DFT results

* ordered NiGe0.5Si0.5, thin film exposing the (001) face, approximately 12 Å thick, indexed in the ordered unit cell, with Sn on the outermost Ge sites: PBEsol workfunction 4.4 eV
* Co2NiAl(100) slab (I4/mmm, #139), slab thickness = 7.0 Å: LDA workfunction 4.9 eV
* Ti2Te2P, B(P) center in a sheet, x_B = 14.3%: PBEsol workfunction 5.0 eV
* Ni2MnIn(110) slab (Fm-3m, #225), slab thickness = 4.3 Å: PBE workfunction 4.3 eV
* CoNiB(110) slab (Fmmm, #69), slab thickness = 5.3 Å: PBEsol workfunction 4.9 eV
* tantalum arsenide(110) slab (I41md, #109), slab thickness = 4.9 Å: r2SCAN (remark: doubtful) workfunction 4.6 eV
* aluminum nitride, V(N)^0 center in a sheet, 32 atoms/cell: optB88-vdW workfunction 2.6 eV
* rock salt tin antimonide(001) slab (Fm-3m, #225), slab thickness = 15.2 Å: PBEsol workfunction 4.3 eV
* HfSeTe, sheet: PBE (remark: doubtful) workfunction 4.6 eV
* W2MoGe2Si4(110) slab (Imm2, #44), slab thickness = 9.3 Å: r2SCAN workfunction 4.7 eV
* MnP-type nickel monosilicide(001) slab (Pnma, #62), slab thickness = 5.6 Å: LDA workfunction 4.4 eV; vs observed: NiSi (Pnma): work function = 4.82 eV
* NbMoSe4 (Cm), sheet, 2 layers: r2SCAN+rVV10 workfunction 5.7 eV
* B2 NiMn(110) slab, slab thickness = 12.2 Å: PBE workfunction 4.4 eV
* SbGaSe2Te (Cm, #8), 2D slab, layer count 2: LDA (remark: doubtful) workfunction 4.8 eV
* vanadium(III) oxyfluoride (Pmmn, #59), 2D slab, 1L: PBE+D3(BJ) workfunction 5.5 eV
* PtCu2 (I4/mmm), (001) surface, 9.8 Å film: PBEsol workfunction 4.5 eV